First-principles data

According to SevenNet-l3i5 (machine-learned potential), Ta9FeCoS6 [P-6] has an elastic Debye temperature θ_D of 205.9 K.